Calculated properties

1. (100) TaWMo2 surface in Immm, orthorhombic, d_slab = 11.1 Å: TM density of states within about 0.2 eV of the Fermi energy 0.800 states/eV per atom
2. (001) LaIn3Bi2 surface in C2/c, monoclinic, d_slab = 9.2 Å: optPBE-vdW density of states within about 0.2 eV of the Fermi energy 0.403 states/eV per atom
3. (001) EuGa surface in C2/m, monoclinic, d_slab = 10.5 Å: DFT-PBEsol (remark: doubtful) density of states within about 0.2 eV of the Fermi energy 1.448 states/eV per atom
4. (100) InAu3Sn surface in Pmmn, orthorhombic, d_slab = 7.4 Å: MS1 density of states within about 0.2 eV of the Fermi energy 0.380 states/eV per atom
5. CrAl12, (001) film, about 8 Å thick: DFT-r2SCAN (remark: doubtful) density of states within about 0.2 eV of the Fermi energy 0.369 states/eV per atom
6. (100) LaGaAl3 surface in I4mm, tetragonal, d_slab = 10.6 Å: DFT-r2SCAN (remark: doubtful) density of states within about 0.2 eV of the Fermi energy 0.482 states/eV per atom
7. Ti2TaMo3 in P4mm, (110) surface, 4.4 Å film: BEEF-vdW density of states within about 0.2 eV of the Fermi energy 1.405 states/eV per atom
8. Pd5Zn6 in C2/m, (110) surface, 10.5 Å film: DFT-PBEsol density of states within about 0.2 eV of the Fermi energy 0.330 states/eV per atom
9. (10-11) Ni2Se3 surface in R-3c, rhombohedral, d_slab = 5.0 Å: HISS density of states within about 0.2 eV of the Fermi energy 0.376 states/eV per atom
10. Hf6PtP2 in P-62m: WC density of states within about 0.2 eV of the Fermi energy 0.635 states/eV per atom
11. Ti2NbB4 in Immm, orthorhombic: v2-sregTM density of states within about 0.2 eV of the Fermi energy 0.302 states/eV per atom
12. NiBiTe in P3m1, trigonal: DFT-HSE06 density of states within about 0.2 eV of the Fermi energy 0.326 states/eV per atom, mean magnitude of the group velocity on the Fermi surface 8.963 10⁵ m/s
13. (11-20) V4GeSiN2 surface in P-6m2, hexagonal, d_slab = 7.3 Å: DFT-HSE06 density of states within about 0.2 eV of the Fermi energy 0.499 states/eV per atom
14. Sc3Pt2, (10-10) surface slab, approximately 12 Å thick, with Ni on the outermost Pt sites: DFT (LDA) density of states within about 0.2 eV of the Fermi energy 0.943 states/eV per atom
15. (100) CoAl3 surface in P42/mnm, tetragonal, d_slab = 9.3 Å: DFT (LDA) density of states within about 0.2 eV of the Fermi energy 0.518 states/eV per atom
16. (110) CrMnIrSi surface in F-43m, cubic, d_slab = 4.1 Å: vdW-DF-cx density of states within about 0.2 eV of the Fermi energy 0.950 states/eV per atom, spin polarization near EF 5.37 %, largest local magnetic moment (spin contribution) 4.030 Bohr magnetons